clean Si(001)-2×1 with rebonded SB steps, reaction SiHCl3(g) → SiCl3* + H* (dissociative adsorption) at two neighbouring rebonded atoms at a step's foot (bare Si and bare Si), 4.73 nm² cell by r²SCAN+rVV10 (remark: a structure isn't fully relaxed; the steps were kept buckled, though a level form with spins is lower in some methods) -> ZPE(TS) − ZPE(adsorbed state) -0.04 eV, ΔZPE of the transition state relative to the separated reactants -0.04 eV, zero-point vibrational energy (ZPVE) correction to the reaction energy of the product relative to the separated reactants 0.03 eV